Calculated properties

r2SCAN predicts that NiPd3AuCdAl3 (Amm2) has a bulk modulus B0 of 149 GPa.
r2SCAN+U+rVV10 predicts that the SnNi2O4(210) surface (Fd-3m, cubic) (remark: about 1.5 eV more on a face of like energy) has a semilocal IP of 5.97 eV and a semilocal electron affinity χ = E_vac − EC of 4.70 eV.